Computed values

Calculations on La2BiO2 (I4/mmm) with r²SCAN yield a 450 nm reflectance of 20 %, a 550 nm reflectance of 11 %, a 633 nm reflectance of 40 % and a 650 nm reflectance of 50 %.

Calculations on Hf2IrZn (P4/mmm) with r²SCAN yield a 450 nm reflectance of 48 %, a 550 nm reflectance of 54 %, a 633 nm reflectance of 53 % and a 650 nm reflectance of 53 %.

With r²SCAN, we obtain for monoclinic Nb4BSe5 (C2/m) a 450 nm reflectance of 38 %, a 550 nm reflectance of 44 %, a 633 nm reflectance of 51 % and a 650 nm reflectance of 52 %.

With r²SCAN, we obtain for tetragonal Ti2PdAl (P4/mmm) a 450 nm reflectance of 47 %, a 550 nm reflectance of 49 %, a 633 nm reflectance of 53 % and a 650 nm reflectance of 53 %.

With r²SCAN, we obtain for tetragonal CaY2Mg (P4mm) a 450 nm reflectance of 55 %, a 550 nm reflectance of 58 %, a 633 nm reflectance of 54 % and a 650 nm reflectance of 55 %.

With r²SCAN, we obtain for tetragonal Mo2Co (I4/mcm) a 450 nm reflectance of 59 %, a 550 nm reflectance of 60 %, a 633 nm reflectance of 62 % and a 650 nm reflectance of 62 %.

With r2SCAN+rVV10, we obtain for Y2SbTe (R3m) a 450 nm reflectance of 36 %, a 550 nm reflectance of 30 %, a 633 nm reflectance of 28 % and a 650 nm reflectance of 28 %.

With r²SCAN, we obtain for monoclinic Sr2Ir2Ga2B (C2/m) a 450 nm reflectance of 43 %, a 550 nm reflectance of 41 %, a 633 nm reflectance of 42 % and a 650 nm reflectance of 42 %.

With r²SCAN, we obtain for orthorhombic Ca2Zn3Al5 (Ibam) a 450 nm reflectance of 58 %, a 550 nm reflectance of 56 %, a 633 nm reflectance of 56 % and a 650 nm reflectance of 56 %.

Calculations on La2IrCu (P4/mmm) with r²SCAN yield a 450 nm reflectance of 52 %, a 550 nm reflectance of 56 %, a 633 nm reflectance of 49 % and a 650 nm reflectance of 47 %.

Calculations on monoclinic Pt2Ag8Au (C2/m) with r²SCAN yield a 450 nm reflectance of 55 %, a 550 nm reflectance of 62 %, a 633 nm reflectance of 68 % and a 650 nm reflectance of 68 %.

Calculations on monoclinic Zr5TiRh6 (C2/m) with r²SCAN yield a 450 nm reflectance of 46 %, a 550 nm reflectance of 52 %, a 633 nm reflectance of 54 % and a 650 nm reflectance of 54 %.

With r²SCAN, we obtain for orthorhombic ZrMn2BC (Cmcm) a 450 nm reflectance of 51 %, a 550 nm reflectance of 55 %, a 633 nm reflectance of 56 % and a 650 nm reflectance of 56 %.

Calculations on Sc4Pd2Ga (R-3m) with r²SCAN yield a 450 nm reflectance of 40 %, a 550 nm reflectance of 43 %, a 633 nm reflectance of 50 % and a 650 nm reflectance of 51 %.

With r²SCAN, we obtain for orthorhombic PrPd2Ga (Pnma) a 450 nm reflectance of 52 %, a 550 nm reflectance of 53 %, a 633 nm reflectance of 53 % and a 650 nm reflectance of 53 %.

Calculations on rhombohedral La2IrAu (R-3m) with r²SCAN yield a 450 nm reflectance of 37 %, a 550 nm reflectance of 45 %, a 633 nm reflectance of 62 % and a 650 nm reflectance of 63 %.